Simulation summary

[r2SCAN+rVV10] La₁₂CoNi₉Ir₂Al₁₂ (Pm): density = 6.87 g/cm³, energy above competing phases = 37 meV/atom, cohesive energy = 4.98 eV/atom, states at Fermi level = 0.31 per eV per atom
[r2SCAN meta-GGA] CaLaGaGeTe₂ (R3̄m): net magnetic moment = 0.00 μB per atom
[r2SCAN meta-GGA] barium calcium germanide Ba₃Ca₄Ge₁₃ (P2₁/m): volume = 25.5 Å³ per atom
[r2SCAN meta-GGA] lutetium scandium oxide Lu₂Sc₃O₇ (Cm): volume = 11.6 Å³ per atom
[r2SCAN meta-GGA] europium gallium oxide Eu₃GaO (P4/mbm), (1 1 0) surface: surface energy = 0.69 J/m²
[r2SCAN meta-GGA] VW intermetallic (Cmmm), (1 0 1) surface: work function = 4.14 eV
[r2SCAN meta-GGA] Cu3HgSe4 (P-43m): density = 6.63 g/cm³, cohesive energy = 2.96 eV/atom, states at Fermi level = 0.73 per eV per atom
[r2SCAN meta-GGA] calcium iridium silicide CaIr₂Si (Cmcm): density = 11.04 g/cm³, energy above competing phases = 305 meV/atom, cohesive energy = 5.78 eV/atom, states at Fermi level = 0.66 per eV per atom
[r2SCAN meta-GGA] lanthanum yttrium silver fluoride LaY₂Ag₃F₁₂ (P3): formation energy = -3.39 eV per atom
[r2SCAN+rVV10] cesium nickel iridium telluride CsNiIr₂Te₆ (P3̄1m): formation energy = -0.39 eV per atom
[the study of a defect (r2SCAN, against HSE06's band edges)] Ca₂YAgHg₂O₆ (P2₁/m), point defect Na_{Ca}: defect's formation energy in mid-gap, under the growth that favours it = -0.24 eV
[HSE06 hybrid DFT] Ba₃Zn₂Sc₂As₂O₅ (I4/mmm): net magnetic moment = 0.00 μB per atom
[r2SCAN meta-GGA] Cr3SiTe3 (P63/m): formation energy = -0.23 eV per atom
[r2SCAN meta-GGA] barium zinc sulfide Ba₂ZnS₃ (Pnma), (1 1 0) surface: surface energy = 0.56 J/m²
[the study of a defect (r2SCAN, against HSE06's band edges, with one trapped carrier's self-interaction removed)] Ca₃(BO₃)P (P6₃/mmc), point defect N_{O}: defect's formation energy in mid-gap, under the growth that favours it = 1.66 eV
[r2SCAN meta-GGA] TiCu24Al7 (Fm-3m), dilute Ti solute (remark: with the Ti on Cu): heat of solution of the dopant = -0.01 eV, heat of solution of the dopant at saturation = 0.60 eV, change of volume by one atom of the dopant = 6.5 Å³, binding energy of the dopant with a vacancy = -0.24 eV
[r2SCAN meta-GGA] PbGe12Si11O48 (P1), (-111) surface (remark: may be polar): surface energy = 1.35 J/m²
[r2SCAN+U] Cu3TiO4 (P-1): volume = 11.5 Å³ per atom
[r2SCAN meta-GGA] BaZn(O₂)₂ (I4̄2d): net magnetic moment = 0.00 μB per atom
[r2SCAN meta-GGA] FePd3Pb (I4/mmm): volume = 17.0 Å³ per atom
[r2SCAN meta-GGA] cesium copper protactinium selenide CsCu₂PaSe₄ (C2/m), (0 0 1) surface: surface energy = 0.16 J/m²
[r2SCAN+rVV10] Zn(OH)2 (P212121): formation energy = -1.30 eV per atom [experiment: formation enthalpy -644 kJ/mol (orthorhombic)]
[r2SCAN meta-GGA] Ta₂SiC₃ (R3m), dilute Cu impurity: heat of solution of Cu = 0.28 eV, heat of solution of Cu at saturation = 0.28 eV, change of volume by one atom of Cu = -0.2 Å³, excess of the heat at saturation over that from the element = 0.00 eV
[r2SCAN meta-GGA] orthorhombic CaVO₃ (Pnma), no spin: density = 4.37 g/cm³, cohesive energy = 6.06 eV/atom, states at Fermi level = 0.372 per eV per atom [experiment: CaVO3 (perovskite type, Pnma): density 4.291 g/cm³ (X-ray cell volume)]
[r2SCAN+rVV10] magnesium tin telluride Mg₁₆SnTe₁₈ (P3), point defect Agᵢ (remark: in a cell of 35 atoms): volume that one added Ag atom takes up = 25.3 Å³
[r2SCAN meta-GGA] Y₃CBi (Cmmm): net magnetic moment = 0.00 μB per atom
[r2SCAN+rVV10] Sm3Ru2In (Cmcm), (131) surface: work function = 3.07 eV
[r2SCAN+rVV10] Ba₈Sb₂Te₂S₃ (C2/m): density = 4.61 g/cm³, energy above competing phases = 187 meV/atom, cohesive energy = 4.32 eV/atom, states at Fermi level = 0.40 per eV per atom
[r2SCAN meta-GGA] NiGa₂ intermetallic (Pmm2): net magnetic moment = 0.00 μB per atom
[r2SCAN meta-GGA] cadmium scandium sulfide CdSc₂S₄ (Fd3̄m), (3 1 1) surface: surface energy = 0.74 J/m²
[RPBE] La2CoO4 (I4/mmm), (103) surface: adsorption energy of whole CO2 in RPBE = -0.55 eV
[r2SCAN meta-GGA] Lu2Zr11C12 (P-3), interstitial H: binding energy of one added H atom = 1.54 eV, volume that one added H atom takes up = -0.9 Å³, change of the cell's net moment with one H atom added = -0.99 μB